Calculated properties

formula  symmetry  system  functional  longest Ta bond length in the first coordination shell [angstrom]  ⟨ε<sub>⊥</sub>⟩ [%]
TaSiC<sub>2</sub>  No. 6  uniaxial [001] strain of -0.75%  DFT (r2SCAN)  2.173  0.245